Simulation summary

* Ge2N8Si3Sn (No. 6): DFT-r2SCAN directional harmonic mean hole mass ⟨1/m_h*⟩⁻¹ 1.391 m₀, Γ-point frequency of the computational cell's topmost phonon branch 1027 cm-1, enthalpy of mixing ΔH_mix from the Pm end members SnSi5N8 and SnGe5N8 16.23 meV/atom
* AlAs4B3 (No. 160): DFT-PBEsol softest optical mode frequency at q = 0 (negative if unstable) 66.98 cm-1
* NiPdSn4 (No. 166): BEEF-vdW average volume per atom 22.7 Å^3/atom
* Ga2AlP2As (I-4m2): DFT-r2SCAN heat of formation -0.57 eV per atom